DFT results

orthorhombic TiSc2O5 (Cmc2_1, No. 36) was studied in r²SCAN, where its shear modulus equals 71 GPa and its Young's modulus of elasticity equals 188 GPa.